DFT results

compound  case  theory  remark  ¹⁷O quadrupole coupling C_Q (eQV_zz/h) [MHz]
amorphous InGaZnO4 of low density (5.53 g/cm³)  O atom (bonded to 2 In and 1 Zn; 2.67 Å from the defect) at an O vacancy holding one H (charge +1; as H on metal; the missing O was bonded to 1 In and 2 Ga; nearest metals Ga at 1.8 Å, Ga at 1.8 Å, In at 2.2 Å, Zn at 3.4 Å and In at 3.4 Å)  LAK on r2SCAN geometries  such values missed their lab check; a learned potential made the glass  -4.57